Computed values

Crystal & Symmetry & Case & Functional & Remark & Result & experimental value \\
\hline
CsRbPdGe$_2$ & P$\bar{1}$ & - & PBEsol & - & formation energy -0.20 eV/atom & - \\
HfNiSi & Pnma & - & r²SCAN & - & density 10.18 g/cm³; energy above competing phases -44 meV/atom; cohesive energy 6.14 eV/atom; states at Fermi level 0.12 per eV per atom & - \\
NaIr5Zn2Al2As & P4/nmm & - & r²SCAN & - & density 12.18 g/cm³; energy above competing phases 178 meV/atom; cohesive energy 4.96 eV/atom; states at Fermi level 0.54 per eV per atom & - \\
Ag$_2$SO$_2$ & P2$_1$3 & - & r²SCAN & - & formation energy -0.71 eV/atom & - \\
Mo2N & P63/mmc & (10-11) surface & r²SCAN & - & surface energy 2.94 J/m2 & - \\
HfSnO$_4$ & Pmmm & - & r²SCAN & - & shear modulus 103 GPa; Young's modulus 266 GPa & - \\
La$_4$Pd$_2$HfTe$_8$ & I$\bar{4}$ & - & r2SCAN+rVV10 & - & density 7.24 g/cm³; energy above competing phases 154 meV/atom; cohesive energy 4.87 eV/atom & - \\
marcasite-type OsAs$_2$(001) & - & - & r²SCAN & - & surface energy 1.74 J/m2 & - \\
monoclinic MnSb2S4 & C2/m & - & r2SCAN+rVV10 & - & density 4.31 g/cm³; energy above competing phases 2 meV/atom; cohesive energy 3.59 eV/atom & MnSb2S4 (Pnma): density = 4.512 g/cm³ (single crystal, 295 K, X-ray density, single-crystal X-ray diffraction) \\
NaNbN$_2$ & I$\bar{4}$2d & - & r²SCAN & - & bulk modulus 71 GPa & - \\
NaBa$_2$La$_5$Zn$_{16}$Al$_8$ & Pmmm & - & r2SCAN+rVV10 & - & elongation of the equilibrium shape 1; flatness of the equilibrium shape 1.38; share of the equilibrium shape on its main form of face 37 %; mean surface energy of the equilibrium shape 1.01 J/m²; formation energy of a 5 nm particle -0.177 eV per atom; sphericity of the equilibrium shape 0.89 & - \\
Zr$_6$In$_2$N & Fm$\bar{3}$m & - & r²SCAN & - & elongation of the equilibrium shape 1; flatness of the equilibrium shape 1; mean surface energy of the equilibrium shape 1.56 J/m²; formation energy of a 5 nm particle -0.387 eV per atom; sphericity of the equilibrium shape 0.93 & - \\
Ca$_3$EuCl$_4$F$_4$ & P4mm & - & HSE06 & - & calculated least direct gap 3.28 eV & - \\
Zn$_2$SbN$_3$ & Cc & - & r2SCAN+rVV10 & - & volume 12.8 Å³/atom & - \\
LaYI4Br2 & C2 & - & r2SCAN+U, at the ground state's structure & - & estimated depth of Ce³⁺'s 5d level below the conduction band 0.68 eV & - \\
Zr2GaSi3 & Amm2 & (104) surface & r²SCAN & - & surface energy 1.42 J/m2 & - \\
TaNi13Pd2Al4 & C2/m & neutral Al vacancy, Al-rich & r²SCAN & - & formation energy 3.37 eV & - \\
Mn4Al5Sn & P4/nmm & - & r²SCAN & - & volume 15.8 Å³/atom & - \\
LuCuSe$_2$ & C2/m & - & r²SCAN & - & formation energy -1.36 eV/atom & - \\
SrCa$_3$Cu$_4$N$_4$ & Imm2 & - & r²SCAN & - & formation energy -0.61 eV/atom & - \\
Mg$_{15}$BeO$_{16}$(10$\bar{1}$7) & R3m & - & r²SCAN & perhaps lowered by a distortion & surface energy 1.61 J/m2 & - \\
Mg$_3$GeS$_4$ & Pmmn & - & HSE06 & - & calculated band gap 1.97 eV & - \\
YScRu$_2$ & Fm$\bar{3}$m & - & r²SCAN & - & formation energy -0.40 eV/atom & - \\
Ac$_2$GaVO$_6$ & I4/m & - & HSE06 & - & calculated least direct gap 2.90 eV; density 9.00 g/cm³; energy above competing phases 4 meV/atom & - \\